formula & system & functional & remark & work function φ [eV] \\
\hline
zirconium pentatelluride (ZrTe$_{5}$) & 2D sheet, strained +2.25% along both in-plane axes & PBE & doubtful & 4.55 \\
elemental silicon (Si) & 2D sheet & HSEsol & doubtful & 4.69 \\